Calculated properties

Within HSE, a Ru interstitial defect in silicon (charge +1, spin 1/2, about D2d symmetry, nucleus: Si with 4 Si at 2.35 to 2.38 Å and 1 Ru at 2.77 Å, 2.77 Å from the atom with the most spin, mean of 2 alike) (remark: rough, as it's sensitive to the k-mesh; the isotropic part lacks core polarization) is found to have a principal ²⁹Si hyperfine value (smallest in size) of -4.59 MHz, a principal ²⁹Si hyperfine value (middle in size) of -5.19 MHz and a principal ²⁹Si hyperfine value (largest in size) of -9.53 MHz.

The complex formed by a N vacancy and a Si-on-N antisite defect in beta-silicon nitride (charge -3, spin 1/2, on the N site with 3 Si at a mean 1.74 Å and the N site with 3 Si at a mean 1.74 Å, about C1 symmetry, nucleus: Si with 3 N at 1.74 to 1.79 Å and 1 Si at 2.20 Å, 4.74 Å from the atom with the most spin) was studied in HSE (remark: the isotropic part lacks core polarization), where its principal ²⁹Si hyperfine value (smallest in size) equals -105 MHz, its principal ²⁹Si hyperfine value (middle in size) equals -106 MHz and its principal ²⁹Si hyperfine value (largest in size) equals -119 MHz.

Within HSE, Sn substituting for Si in alpha-quartz silica (charge -1, spin 1/2, about C1 symmetry, nucleus: Si with 4 O at 1.57 to 1.63 Å, 3.37 Å from the atom with the most spin) (remark: a lower, rearranged state exists; the isotropic part lacks core polarization) is found to have a principal ²⁹Si hyperfine value (smallest in size) of -14.7 MHz, a principal ²⁹Si hyperfine value (middle in size) of -14.8 MHz and a principal ²⁹Si hyperfine value (largest in size) of -17.3 MHz.

Co substituting for Si in 4H-silicon carbide (4H polytype, charge 0, spin 1/2, on the hexagonal site of Si, about Cs symmetry, nucleus: Si with 4 C at 1.88 to 1.89 Å, 3.12 Å from the atom with the most spin, mean of 3 alike) was studied in HSE (remark: may be spin-contaminated; the isotropic part lacks core polarization), where its principal ²⁹Si hyperfine value (smallest in size) equals -22.1 MHz, its principal ²⁹Si hyperfine value (middle in size) equals -23.0 MHz and its principal ²⁹Si hyperfine value (largest in size) equals -27.6 MHz.

A vacancy of Si in zinc-blende SiGe in F-43m (an ordered alloy, charge -2, spin 1, about C3v symmetry, nucleus: Si with 4 Ge at 2.40 to 2.44 Å, 2.44 Å from the atom with the most spin, mean of 6 alike) was studied in HSE (remark: the ground state is unsure; the isotropic part lacks core polarization), where its principal ²⁹Si hyperfine value (smallest in size) equals -11.9 MHz, its principal ²⁹Si hyperfine value (middle in size) equals -12.8 MHz and its principal ²⁹Si hyperfine value (largest in size) equals -21.6 MHz.